Simulation summary

r2SCAN meta-GGA gives FeAl12 (Im-3) an energy of formation of -0.05 eV per atom.
r2SCAN meta-GGA gives ZnPtO2 (P3m1) an energy of formation of -0.97 eV per atom.